the Se dopant occupying Si site 3 in plane 1 of an amorphous Ti₀.₅₀Si₀.₅₀ contact to Si (6 Ti and 2 Si nearest neighbors, sample 11) was studied in DFT (r2SCAN), where its change in volume relative to the undoped structure equals 3.11 Å3, its energy change remaining after removal of the dopant equals 0.00014 eV and its magnitude of the irreversible volume change left after dopant removal equals 0.074 Å3.